First-principles data

r2SCAN run on BaCa2Ti2H14 in I4/mmm finished: frequency of the highest polar LO mode = 1483 1/cm
r2SCAN and r2SCAN+rVV10 run on Cs2UO2Cl4 in C2/m finished: frequency of the highest polar LO mode = 938 1/cm
r2SCAN run on Na2AuAs in Cmcm finished: frequency of the highest polar LO mode = 247 1/cm
r2SCAN run on Rb3In(IO3)6 in P-1 finished: frequency of the highest polar LO mode = 829 1/cm